## zinc sulfide Zn2S3 (space group P-6m2, #187)
r²SCAN+rVV10 results
theoretical density: 4.28 g/cm3
energy above the lowest-energy combination of other phases: 271 meV atom⁻¹
cohesive energy (E_coh): 3.03 eV/atom

## Zr-Nb-Fe compound Zr2Nb6Fe11 (space group P-6m2, #187)
DFT (r2SCAN) results
theoretical density: 8.07 g/cm3
energy above the lowest-energy combination of other phases: 29 meV atom⁻¹
cohesive energy (E_coh): 5.39 eV/atom
total DOS at the Fermi energy: 0.86 per eV per atom

## yttrium bismuth cobalt oxide YBiCoO6 (space group Pna21, #33)
r²SCAN+U+rVV10 results
theoretical density: 7.15 g/cm3
energy above the lowest-energy combination of other phases: 112 meV atom⁻¹

## bismuth cadmium selenide Bi2CdSe4 (space group R-3m, #166)
r²SCAN+rVV10 results
theoretical density: 7.38 g/cm3
cohesive energy (E_coh): 2.98 eV/atom

## Cu5SeS4 (space group R-3m, #166)
r²SCAN+rVV10 results
theoretical density: 5.09 g/cm3
energy above the lowest-energy combination of other phases: 14 meV atom⁻¹
cohesive energy (E_coh): 3.83 eV/atom
total DOS at the Fermi energy: 0.42 per eV per atom

## copper osmium oxide Cu3Os4O12 (space group Im-3, #204)
DFT (r2SCAN) results
theoretical density: 9.42 g/cm3
energy above the lowest-energy combination of other phases: 29 meV atom⁻¹
cohesive energy (E_coh): 5.09 eV/atom
total DOS at the Fermi energy: 0.44 per eV per atom

## Sn2SiO4 (space group C2, #5)
r²SCAN+rVV10 results
theoretical density: 4.93 g/cm3
energy above the lowest-energy combination of other phases: 119 meV atom⁻¹
cohesive energy (E_coh): 5.33 eV/atom

## magnesium rhenium oxide MgReO3 (space group R3c, #161)
DFT (r2SCAN) results
theoretical density: 8.03 g/cm3
energy above the lowest-energy combination of other phases: 121 meV atom⁻¹
cohesive energy (E_coh): 5.61 eV/atom

## iron indium oxide FeInO3 (space group P63/mmc, #194)
r²SCAN+U results
theoretical density: 6.14 g/cm3
energy above the lowest-energy combination of other phases: 29 meV atom⁻¹

## cesium osmium bromide Cs2OsBr6 (space group I4/mmm, #139)
r²SCAN+rVV10 results
theoretical density: 5.20 g/cm3
energy above the lowest-energy combination of other phases: -87 meV atom⁻¹
cohesive energy (E_coh): 3.23 eV/atom

## magnesium indium carbide Mg2InC (space group P21/m, #11)
DFT (r2SCAN) results
theoretical density: 3.63 g/cm3
energy above the lowest-energy combination of other phases: 52 meV atom⁻¹
cohesive energy (E_coh): 3.40 eV/atom
total DOS at the Fermi energy: 0.31 per eV per atom

## chromium molybdenum oxide CrMoO3 (space group R3c, #161)
DFT (r2SCAN) results
theoretical density: 6.14 g/cm3
energy above the lowest-energy combination of other phases: 130 meV atom⁻¹
cohesive energy (E_coh): 5.55 eV/atom

## yttrium molybdenum nitride YMo2N5 (space group Cmcm, #63)
DFT (r2SCAN) results
theoretical density: 6.75 g/cm3
cohesive energy (E_coh): 5.83 eV/atom
total DOS at the Fermi energy: 0.015 per eV per atom

## copper cadmium oxide CuCd4O5 (space group P-1, #2)
r²SCAN+U results
theoretical density: 7.93 g/cm3
energy above the lowest-energy combination of other phases: 62 meV atom⁻¹

## TaNbSi2N6 (space group Pm, #6)
DFT (r2SCAN) results
theoretical density: 5.90 g/cm3
energy above the lowest-energy combination of other phases: 82 meV atom⁻¹
cohesive energy (E_coh): 6.39 eV/atom

## Ge3WN4 (space group P-1)
DFT (r2SCAN) results
theoretical density: 6.60 g/cm3
energy above the lowest-energy combination of other phases: 33 meV atom⁻¹
cohesive energy (E_coh): 5.08 eV/atom

## cobalt titanium telluride CoTi2Te5 (space group P-3m1, #164)
r²SCAN+rVV10 results
theoretical density: 6.25 g/cm3
energy above the lowest-energy combination of other phases: 48 meV atom⁻¹
cohesive energy (E_coh): 4.03 eV/atom
total DOS at the Fermi energy: 0.42 per eV per atom

## alpha-Cu2V2O7
r²SCAN+U results
theoretical density: 4.01 g/cm3
energy above the lowest-energy combination of other phases: 8 meV atom⁻¹
observed: density 3.969 g/cm³ (α, single crystal, measured density)

## Ho2Fe2Ge2N (space group C2/m, #12)
DFT (r2SCAN) results
theoretical density: 8.85 g/cm3
energy above the lowest-energy combination of other phases: 75 meV atom⁻¹
total DOS at the Fermi energy: 0.33 per eV per atom

## cesium silver iodide Cs3AgI2 (space group Cmcm, #63)
DFT (r2SCAN) results
theoretical density: 3.81 g/cm3
energy above the lowest-energy combination of other phases: 39 meV atom⁻¹
cohesive energy (E_coh): 2.39 eV/atom
total DOS at the Fermi energy: 0.07 per eV per atom

## Ta3C2O2 (space group P-3m1, #164)
r²SCAN+rVV10 results
theoretical density: 12.41 g/cm3
cohesive energy (E_coh): 8.05 eV/atom
total DOS at the Fermi energy: 0.417 per eV per atom

## rubidium copper oxide RbCuO (space group Cmcm, #63), ISPIN = 1
r²SCAN+U results
theoretical density: 3.89 g/cm3

## Sc2SiSe5 (space group Fddd, #70)
r²SCAN+rVV10 results
theoretical density: 4.36 g/cm3
energy above the lowest-energy combination of other phases: 28 meV atom⁻¹
cohesive energy (E_coh): 4.74 eV/atom

## gallium molybdenum oxide Ga2MoO5 (space group P-1, #2)
DFT (r2SCAN) results
theoretical density: 5.98 g/cm3
cohesive energy (E_coh): 5.18 eV/atom

## Hf2PNS (space group P3m1, #156)
r²SCAN+rVV10 results
theoretical density: 8.66 g/cm3
energy above the lowest-energy combination of other phases: 45 meV atom⁻¹
cohesive energy (E_coh): 6.67 eV/atom
total DOS at the Fermi energy: 0.12 per eV per atom

## ruthenium niobium oxide RuNb2O5 (space group P21/m, #11)
DFT (r2SCAN) results
theoretical density: 5.43 g/cm3
cohesive energy (E_coh): 6.59 eV/atom
total DOS at the Fermi energy: 0.184 per eV per atom

## ZnGaSe2 (space group P-3m1)
r²SCAN+rVV10 results
theoretical density: 4.96 g/cm3
energy above the lowest-energy combination of other phases: 152 meV atom⁻¹
cohesive energy (E_coh): 3.13 eV/atom

## Gd2PdAuSe5 (space group P21/c)
r²SCAN+rVV10 results
theoretical density: 8.56 g/cm3
energy above the lowest-energy combination of other phases: 100 meV atom⁻¹
cohesive energy (E_coh): 4.59 eV/atom
total DOS at the Fermi energy: 0.14 per eV per atom

## stibnite Sb2S3
r²SCAN+rVV10 results
theoretical density: 4.57 g/cm3
energy above the lowest-energy combination of other phases: -68 meV atom⁻¹
cohesive energy (E_coh): 3.28 eV/atom
observed: density 4.57 g/cm³ (stibnite, 298 K), cohesive energy 3.12 eV per atom (heats of formation)

## copper scandium oxide CuScO3 (space group R3c, #161)
DFT (r2SCAN) results
theoretical density: 4.99 g/cm3
energy above the lowest-energy combination of other phases: 83 meV atom⁻¹
cohesive energy (E_coh): 5.45 eV/atom

## barium bismuth cobalt oxide Ba2BiCoO5 (space group P21/c, #14)
r²SCAN+U results
theoretical density: 6.80 g/cm3
energy above the lowest-energy combination of other phases: 24 meV atom⁻¹

## nickel titanium oxide Ni2TiO4 (space group Fd-3m, #227)
r²SCAN+U results
theoretical density: 5.23 g/cm3
energy above the lowest-energy combination of other phases: 3 meV atom⁻¹